Simulation summary

At the rev-vdW-DF2 level, the neutral point defect Bi_Pd (site 7 of 7) in Pd₁₄CuBi [Amm2] (32-atom cell) shows a density of states within about 0.4 eV of the Fermi level of 1.191 states/eV per atom.
At the LDA level, the neutral point defect V_Sb (site 3 of 3) in AgSn₂Sb₃ [Cc] (36-atom cell) shows a density of states within about 0.4 eV of the Fermi level of 0.244 states/eV per atom.